Simulation summary

| Formula | Space group | System | Functional | Remark | Result | observed |
|---|---|---|---|---|---|---|
| FeCo8Se4S4 | No. 139 | - | r2SCAN | - | average DOS within approximately ±0.4 eV of the Fermi level 0.487 states/eV per atom | - |
| praseodymium aluminate (PrAlO3) | No. 167 | - | LDA | doubtful | average DOS within approximately ±0.4 eV of the Fermi level 1.392 states/eV per atom; spin polarisation in the vicinity of the Fermi level 100 % | - |
| Cu4SnN4 | P-43m | C substituting for N, 12.5% C | PBE | - | average DOS within approximately ±0.4 eV of the Fermi level 0.709 states/eV per atom | - |
| Si2CGe | No. 25 | neutral silicon monovacancy (next to 4 Ge), 32 atoms/cell | GFN1-xTB (tight binding) | - | average DOS within approximately ±0.4 eV of the Fermi level 0.193 states/eV per atom | - |
| HfPtSe3Te | No. 6 | substitutional iodine impurity at the selenium site (site 1 of 3), 8.33% I substitution | optB88-vdW | - | average DOS within approximately ±0.4 eV of the Fermi level 0.339 states/eV per atom | - |
| InSbTe3 | R3m | - | r2SCAN+D3(BJ) | doubtful | average DOS within approximately ±0.4 eV of the Fermi level 0.191 states/eV per atom | - |
| HfNbC2 | No. 47 | +0.8% in-plane biaxial strain, (100)-oriented (pseudocubic {110}) | PBE | - | average DOS within approximately ±0.4 eV of the Fermi level 0.286 states/eV per atom | - |
| Cu2H | No. 12 | - | r2SCAN+D3(BJ)-ATM | - | average DOS within approximately ±0.4 eV of the Fermi level 0.155 states/eV per atom | - |
| HfZrRu2 | No. 225 | - | PBE | - | average DOS within approximately ±0.4 eV of the Fermi level 0.323 states/eV per atom; ħω_p (directional average) 4.151 eV; direction-averaged resistivity scaling figure of merit (ρ0λ) 20.44 10⁻¹⁶ Ω m²; mixing energy relative to ZrRu and HfRu in the Pm-3m structure 1.248 meV atom⁻¹ | - |
| VSi2 | P3112 | As substituting for Si, 1 in 18 | r2SCAN+SOC | - | average DOS within approximately ±0.4 eV of the Fermi level 0.441 states/eV per atom | - |
| body-centered cubic tungsten | - | - | PBE | - | average DOS within approximately ±0.4 eV of the Fermi level 0.466 states/eV per atom | - |
| SiWO4 | P-4m2 | - | rev-vdW-DF2 | - | average DOS within approximately ±0.4 eV of the Fermi level 0.412 states/eV per atom | - |
| Rh2NiPtPb8 | No. 89 | - | PBE | - | average DOS within approximately ±0.4 eV of the Fermi level 0.628 states/eV per atom; Hill shear modulus 25.01 GPa; Young's modulus (Voigt–Reuss–Hill average) 67.53 GPa; highest phonon frequency at q = 0 for the cell used in the calculation 140.0 cm-1; mixing energy relative to RhPtPb4 and RhNiPb4 in the I422 structure 0.867 meV atom⁻¹; Hill-averaged Poisson ratio 0.350 | - |
| InBP2 | R3m | Te substituting for P (4-fold site), 1 in 14 | r2SCAN | - | average DOS within approximately ±0.4 eV of the Fermi level 0.198 states/eV per atom | - |
| Heusler TiNi2In | - | - | r2SCAN | - | average DOS within approximately ±0.4 eV of the Fermi level 0.756 states/eV per atom | - |
| Hf2Zr6C3N5 | No. 5 | - | PBE+rVV10L | - | average DOS within approximately ±0.4 eV of the Fermi level 0.256 states/eV per atom | - |
| Zr4C3N | No. 166 | substitutional oxygen impurity at the nitrogen site, on 1 of 4 sublattice sites | PBE | - | average DOS within approximately ±0.4 eV of the Fermi level 0.197 states/eV per atom | - |
| TaNbCN | No. 156 | -2.4% biaxial strain in the (0001) plane, indexed on the ordered cell | PBE | - | average DOS within approximately ±0.4 eV of the Fermi level 0.532 states/eV per atom | - |
| SbNbS4 | P-6m2 | - | PBE | - | average DOS within approximately ±0.4 eV of the Fermi level 0.546 states/eV per atom | - |
| LaIrGe3 | I4mm | - | RPBE | - | average DOS within approximately ±0.4 eV of the Fermi level 0.329 states/eV per atom | - |
| TiHf2NbSi4 | Pmmm | - | PBE | - | average DOS within approximately ±0.4 eV of the Fermi level 0.514 states/eV per atom | - |
| HfZr3 | No. 187 | neutral zirconium monovacancy (next to 12 Zr), 36 atoms/cell | PBEsol | - | average DOS within approximately ±0.4 eV of the Fermi level 1.048 states/eV per atom | - |
| WMoSi4 | Cmmm | neutral W-on-Mo antisite, 36-atom cell | PBEsol | - | average DOS within approximately ±0.4 eV of the Fermi level 0.125 states/eV per atom | - |
| Ti4TeS3 | P-6m2 | W substituting for Ti (3-fold site), 25% W | LDA (VWN) | - | average DOS within approximately ±0.4 eV of the Fermi level 0.804 states/eV per atom | - |
| MnNiP | No. 189 | - | PBE | - | average DOS within approximately ±0.4 eV of the Fermi level 0.631 states/eV per atom; spin polarisation in the vicinity of the Fermi level -48.47 %; maximum local spin moment 2.203 Bohr magnetons | - |
| NbWS4 | - | P substituting for S (next to 1 Nb and 2 W) in a sheet, 4.17% P | PBEsol | - | average DOS within approximately ±0.4 eV of the Fermi level 0.475 states/eV per atom | - |
| TiTaC2 | No. 123 | substitutional niobium impurity at the tantalum site, on 1 of 8 sublattice sites | r2SCAN | doubtful | average DOS within approximately ±0.4 eV of the Fermi level 0.252 states/eV per atom | - |
| MoSi4C5 | No. 156 | substitutional nitrogen impurity at the carbon site (site 5 of 5), 5% N substitution | LAK | - | average DOS within approximately ±0.4 eV of the Fermi level 0.230 states/eV per atom | - |
| TaWS3Se | No. 156 | - | LDA | - | average DOS within approximately ±0.4 eV of the Fermi level 0.349 states/eV per atom | - |
| Mo3CP2 | R32 | S substituting for C, 1 in 4 | r2SCAN | - | average DOS within approximately ±0.4 eV of the Fermi level 0.432 states/eV per atom | - |
| MnPtSb | F-43m | - | optB88-vdW | - | average DOS within approximately ±0.4 eV of the Fermi level 0.310 states/eV per atom; spin polarisation in the vicinity of the Fermi level 69.15 %; maximum local spin moment 3.790 Bohr magnetons | ordered moment = 4.02 μB (half-Heusler, for Mn, spin moment only, XMCD sum rules) |
| MoSiC2 | R3m | - | MS2 | - | average DOS within approximately ±0.4 eV of the Fermi level 0.450 states/eV per atom | - |